DFT results

amorphous oxide of In and Zn in the atomic ratio 1:5, O atom (bonded to 4 Zn; 3.15 Å from the defect) at an O vacancy (charge +2; the missing O was bonded to 4 Zn; nearest metals Zn at 2.1 Å, Zn at 2.4 Å, Zn at 2.5 Å, Zn at 3.1 Å and Zn at 3.2 Å); HSE06 on r2SCAN geometries (remark: such values missed their lab check; a learned potential made the glass; includes a lasting rearrangement of the glass); quadrupole coupling C_Q of ¹⁷O 2.56 MHz
In1 P1, vacancy–hydrogen defect pair (V_In–H_i), charge -1, spin 1/2, about Cs symmetry, nucleus: In with 4 P at 2.53 to 2.59 Å, 6.41 Å from the atom with the most spin, mean of 2 alike; PBEsol on HSE06 geometries (remark: the isotropic part lacks core polarization); isotropic ¹¹⁵In hyperfine coupling a 30.3 MHz; axial ¹¹⁵In hyperfine coupling b (A∥ = a + 2b) 5.00 MHz
amorphous In-Ga-Zn-O (In:Ga:Zn = 1:1:4), O atom (neighbours Ga at 1.85 Å (which has 4 O), Ga at 1.86 Å (3 O), Zn at 1.99 Å (5 O); 2.97 Å from the defect) at an O vacancy holding one H (charge 0; as H on metal; the missing O was bonded to 1 Ga and 2 Zn; nearest metals Zn at 1.7 Å, Ga at 1.8 Å, Zn at 2.1 Å, Zn at 3.1 Å and Zn at 3.2 Å); LAK on r2SCAN geometries (remark: a learned potential made the glass; it may ionize in a larger cell; this form is never the stable one in HSE06); net s spin on the atom (in its PAW sphere) 0.006 electrons; net p spin on the atom (in its PAW sphere) 0.043 electrons
amorphous In-Ga-Zn-O (In:Ga:Zn = 2:1:1), O atom (neighbours Ga at 1.98 Å (which has 5 O), In at 2.11 Å (5 O), In at 2.20 Å (6 O), In at 2.32 Å (6 O)), melt-quench model no. 8, without defects; HSE06 ΔSCF on r2SCAN geometries (remark: not checked against measurements; a learned potential made the glass); core-level O 1s binding-energy shift (relative to its element's mean in the defect-free film) 0.06 eV
Nb, substitutional beryllium dopant; r2SCAN (remark: the same calculation in PBEsol missed its lab check); isotropic principal value of the elastic dipole (positive if it expands the crystal) -8.1 eV
hydroxylated α-Al2O3(0001), with 15.3 bridging OH per nm², reaction O-H* + Sn(tBu)(NMe2)3 → O-Sn(tBu)(NMe2)2* + HNMe2 (first ligand exchange), 1.37 nm² cell; transition-state theory on r2SCAN+rVV10 (remark: this method missed its lab check on barriers; a lower path may exist); log10 of the rate constant of crossing the barrier in s⁻¹ (from the adsorbed state, 100 °C) 1.0; log10 of the rate constant of crossing the barrier in s⁻¹ (from the adsorbed state, 200 °C) 3.4; log10 of the rate constant of crossing the barrier in s⁻¹ (from the adsorbed state, 300 °C) 4.9; log10 of the rate constant of crossing the barrier in s⁻¹ (from the adsorbed state, 400 °C) 6.0
amorphous HfO2 with 6.7 F per nm², with adsorbed SiF4, coverage 0.84 × 10¹⁴ cm⁻², molecular state; r2SCAN+rVV10 (remark: one small patch, and a learned potential made the glass; the surface is metastable, as it has a lower form; a bond of the surface opens); deformation energy of the surface 2.79 eV; deformation energy of the adsorbate 3.74 eV; interaction energy of the deformed adsorbate and surface -7.62 eV; nonlocal dispersion term of the adsorption energy -0.33 eV; zero-point energy change on adsorption 0.04 eV; highest harmonic wavenumber of the adsorbate 1009 cm-1
OH adsorbed on a (111) iridium surface already carrying 1.9 acetylacetonate groups per square nanometer, 1.61 nm² cell, acac: acetylacetonate; rev-vdW-DF2; shortest bond from adsorbate O to surface Ir 2.00 Å; O-H bond length within the adsorbate 0.98 Å
amorphous In-Ga-Zn-O (In:Ga:Zn = 2:3:1), Ga atom (with a share of the trapped electrons; neighbours O at 1.87, 1.89 and 1.91 Å; nearest metal In at 2.62 Å; 1.72 Å from the defect) at an O vacancy holding one H (charge -1; as H on metal; the missing O was bonded to 1 In and 2 Ga; nearest metals Ga at 1.7 Å, In at 1.8 Å, Ga at 2.1 Å, Ga at 3.0 Å and Ga at 3.5 Å); r2SCAN (remark: not checked against measurements; a learned potential made the glass; the structure isn't a minimum in HSE06; metals trap two of the electrons, and in HSE06 such forms are almost never as stable as charge +1; includes a lasting rearrangement of the glass; without the cell's charged background, about 0.2 eV higher per unit of positive charge; with the core hole its sign may differ); initial-state Ga 1s binding-energy shift (relative to its element's mean in the defect-free film) 0.11 eV; initial-state Ga 1s binding-energy shift (relative to the same atom without the defect) 0.02 eV
Al1 Ru1 (Pm-3m, no. 221), kink in the [1-11]-directed step bounding the (110) terrace, no reconstruction, vicinal (10 7 -2) cell with kinks every 12.0 Å along the step and 8.9 Å terraces, kink holding 0.5 more Al atoms than bulk plus terraces, Al with coordination number 11 at a 3.09 Å cutoff; PBEsol; outward displacement from the bulk site (normal to the vicinal surface) -0.01 Å; mean change in its bond lengths from the bulk -0.1 %
arsenic-doped silicon cluster model SiF3–AsH2 undergoing Si–As bond cleavage by HF2⁻ (aq), 3 additional explicit water molecules, 1 M etchant, associative mechanism; PBE0-D3(BJ)/SMD//B3LYP-D4 (remark: this method missed its lab check; rough, as its top isn't a saddle); Gibbs energy barrier at 25 °C (largest rise from the reactants or any minimum reached first) 34.4 kJ/mol; log10 of the Eyring rate per bond in s⁻¹ (25 °C, 1 mol/L of etchant) 6.8
B(OH)2-OSi(OH)3 + F⁻ reaction in water (B-O cleavage, borosilicate glass cluster model), microsolvated with 1 extra H2O, 1 mol·L⁻¹ etchant, associative (via adduct); PBE0-D3(BJ)/SMD//B3LYP-D4 (remark: this method missed its lab check; with so few waters the separated reactants lie too high, so the etchant seems too reactive); Gibbs energy of the reactant complex relative to the separated reactants (25 °C) -35.7 kJ/mol; Gibbs energy of the first transition state relative to the separated reactants (B-F forms, 25 °C) 6.0 kJ/mol; Gibbs energy of the intermediate relative to the separated reactants (adduct, 25 °C) -34.2 kJ/mol; Gibbs energy of the second transition state relative to the separated reactants (B-O breaks, 25 °C) 45.6 kJ/mol; Gibbs energy of the product complex relative to the separated reactants (25 °C) -30.3 kJ/mol